Computed values

## PtSeTe (P63mc)
rev-vdW-DF2 results
D(E) averaged from about 0.2 eV below to about 0.2 eV above E_F: 0.558 states/eV per atom